compound; space group; functional; E_surf [J m⁻²]
tetragonal Ni6GaSi (1 1 1); P4/mmm; r²SCAN; 2.21
monoclinic Sn5O6 (2 1 0); P21/c; r2SCAN+rVV10; 0.64